When a substitutional gold impurity at the palladium site (Au$_{\mathrm{Pd}}$) (next to 8 Pd and 4 Ti) in Pd$_6$TiSc [P4/mmm] (1 in 24) is calculated with rev-vdW-DF2 (remark: doubtful), the average DOS within approximately ±0.4 eV of the Fermi level is 0.479 states/eV per atom.
We ran SevenNet-0 (machine-learned potential) on BiBa$_2$Li$_2$Sb [Imma] and found that its G$_{VRH}$ is 15.59 GPa, its aggregate Young's modulus Y (VRH) is 40.26 GPa, its highest phonon frequency at q = 0 for the cell used in the calculation is 270.1 cm^-1, its mixing energy relative to LiBaBi and LiBaSb in the P4/nmm structure is 2.164 meV per atom, its Poisson's ratio (Hill) is 0.291 and its speed of sound (longitudinal, polycrystalline) is 3.134 km s⁻¹.
When the (010) surface of Hf3NbCN2 [Imm2] (11.3 Å film) is calculated with HSE06 (remark: doubtful: it includes the strain energy of another functional's geometry), the surface formation energy is 1.55 J/m^2.
We ran r²SCAN on the (010) surface of URuB4 [Cmmm] (4.7 Å film) and found that its mean nearest-neighbor separation is 1.988 Å, its vertical distance between the film's topmost and bottommost nuclei is 3.508 Å and its minimum distance between any two atoms is 1.741 Å.
We ran MS1 on a substitutional magnesium impurity at the ruthenium site (Mg$_{\mathrm{Ru}}$) in RuB$_2$ [Pmmn] (1 in 8) and found that its average DOS within approximately ±0.4 eV of the Fermi level is 0.231 states/eV per atom.
When the (11-20) surface of VTa2NbC4 [R3m] (7.7 Å film) is calculated with GGA-PBEsol, the average DOS within approximately ±0.2 eV of the Fermi level is 0.576 states/eV per atom.
When Br substituting for S in Y4SeS2 [R-3m] (1 in 8) is calculated with r²SCAN+SOC, the substitutional energy is 2.41 eV.
When a neutral copper monovacancy (V$_{\mathrm{Cu}}$) (9-fold site) in AlCu$_2$Ag [P4mm] (32-atom cell, from the pure elements) is calculated with GGA-PBEsol, the E$_f$ is 0.76 eV.